First-principles data

In the lab, Pt3Si (phase not stated) shows a formation enthalpy of -210.9 kJ/mol. At the PBEsol level, monoclinic Pt3Si shows a formation energy of -0.55 eV/atom.
At the HISS level, orthorhombic La2In3AgS8 (space group Imm2, No. 44) shows a volume of 25.6 Å³/atom.
According to TM, orthorhombic Cd2Pb2SSe2Te (space group Amm2, No. 38) has a hole mass (harmonic mean over directions) of 0.612 m_e.
At the r2SCAN level, tetragonal WRuNi2 (space group I4/mmm, No. 139) shows a formation energy of 0.01 eV/atom.
According to SevenNet-l3i5 (machine-learned potential), rhombohedral SrMg2Pd (space group R3m, No. 160) (remark: without LO-TO splitting) has a highest zone-center phonon of 283 cm-1.
According to PBEsol, orthorhombic K3H2F (space group Immm, No. 71) (P = 1.5 GPa) has a volume of 19.3 Å³/atom.
At the HSE06 level, hexagonal MoP (space group P6_3/mmc, No. 194) shows a density of states within about 0.2 eV of the Fermi level of 0.325 states/eV per atom and a mean Fermi velocity of 7.795 10⁵ m/s.
According to PET-OMAD-S (machine-learned potential), Cu2HgGeSe2Te2 (space group Fmm2) (-0.8% biaxial strain in the (010) plane) has an energy relative to the unstrained cell of 0.939 meV/atom and a mean in-plane stress, positive in tension of -0.749 GPa.